Formula, Symmetry, Method, Calculated E_gap [eV]
Cl6CrCu2, "R3, no. 146", optPBE-vdW, 0.00
CoGe8Pd2Ru, "C2, no. 5", r2SCAN, 0.00
Al3Se2, "R-3m, no. 166", HSE03, 0.00
scheelite-type AsErO4, -, r²SCANh, 5.08
Co3Fe3Pd4, "P3m1, no. 156", rVV10, 0.00
BN6Sc4Y, "P2/m, no. 10", HSE06, 1.27
Fe2PdPt6, "C2/m, no. 12", HSE06, 0.00
CoIrTi8, "P2_1/m, no. 11", HSE06, 0.00